First-principles data

## BaY2Se4 [Pnma], at 600 K
r²SCAN+rVV10 results
median group speed of heat-carrying modes in the direction of poorest heat conduction: 1.4 km s⁻¹
median lifetime of the phonons responsible for heat conduction along the hardest heat-flow direction: 6.7 ps

## silicon ditelluride [P2$_1$/c], for T = 300 K
r²SCAN+rVV10 results
median group speed of heat-carrying modes in the direction of poorest heat conduction: 0.87 km s⁻¹
median lifetime of the phonons responsible for heat conduction along the hardest heat-flow direction: 17 ps

## AsIn$_3$Te$_3$ [Cm], for T = 300 K
r²SCAN+rVV10 results
median group speed of heat-carrying modes in the direction of poorest heat conduction: 0.84 km s⁻¹
median lifetime of the phonons responsible for heat conduction along the hardest heat-flow direction: 24 ps

## gamma-gallium selenide, for T = 300 K
r²SCAN+rVV10 results
median group speed of heat-carrying modes in the direction of poorest heat conduction: 1.3 km s⁻¹
median lifetime of the phonons responsible for heat conduction along the hardest heat-flow direction: 86 ps

## potassium vanadium arsenide (K$_2$VAs$_2$) [Ibam], for T = 600 K
r²SCAN+rVV10 results
median group speed of heat-carrying modes in the direction of poorest heat conduction: 1.2 km s⁻¹
median lifetime of the phonons responsible for heat conduction along the hardest heat-flow direction: 2.7 ps

## carlfriesite (CaO$_8$Te$_3$), for T = 600 K
r2SCAN results
median group speed of heat-carrying modes in the direction of poorest heat conduction: 1.6 km s⁻¹
median lifetime of the phonons responsible for heat conduction along the hardest heat-flow direction: 5.6 ps

## calcium cobalt nitride (CaCoN) [P4$_2$/mmc], for T = 600 K
r2SCAN results
median group speed of heat-carrying modes in the direction of poorest heat conduction: 2.0 km s⁻¹
median lifetime of the phonons responsible for heat conduction along the hardest heat-flow direction: 8.0 ps

## Ge2TeSe [R3m], at 300 K
r²SCAN+rVV10 results
v$_{median}$ of heat carriers along the axis of largest κ: 1.3 km s⁻¹
median lifetime of the phonons responsible for heat conduction along the easiest heat-flow direction: 8.7 ps

## copper antimony ditelluride [Pnma], for T = 300 K
r²SCAN+rVV10 results
median group speed of heat-carrying modes in the direction of poorest heat conduction: 1.1 km s⁻¹
median lifetime of the phonons responsible for heat conduction along the hardest heat-flow direction: 27 ps

## magnesium platinum oxide (Mg$_2$Pt$_3$O$_8$) [C2/m], for T = 300 K
r2SCAN results
median group speed of heat-carrying modes in the direction of poorest heat conduction: 2.1 km s⁻¹
median lifetime of the phonons responsible for heat conduction along the hardest heat-flow direction: 68 ps

## francium titanium oxide (Fr$_2$Ti$_2$O$_5$) [C2/m], for T = 300 K
r²SCAN+U results
v$_{median}$ of heat carriers along the axis of largest κ: 1.5 km s⁻¹
median lifetime of the phonons responsible for heat conduction along the easiest heat-flow direction: 4.8 ps

## FO$_2$Ru [Pnna], for T = 300 K
r2SCAN results
median group speed of heat-carrying modes in the direction of poorest heat conduction: 1.6 km s⁻¹
median lifetime of the phonons responsible for heat conduction along the hardest heat-flow direction: 18 ps